First-principles data

We ran DFT (r2SCAN) on a pair made of a C-site vacancy and a vanadium-for-Si substitution in 4H-SiC (h site of C, k site of Si, net magnetization 1 μB in the +2 charge state and 2 μB in the +1 charge state, +1 charge state in a metastable structure) (remark: such values missed their lab check) and found that its photoluminescence linewidth at 0 K for recombination of a conduction-band electron with the defect in charge state +2 is 0.36 eV. When a pair made of a N interstitial and substitutional Ge in Si (total spin moment of 0 μB in the +1 charge state and 1 μB in the 0 charge state) is calculated with HISS (remark: such values missed their lab check), the luminescence band width at 0 K for capture of a hole by the defect with charge 0 is 0.15 eV.